Simulation summary

With PBE, we obtain for the N(O) defect (3-fold site) in monoclinic YNbO4 (6.25% N) a net spin moment of the cell of 1 μB and a largest spin moment on one atom of 0.249 μB.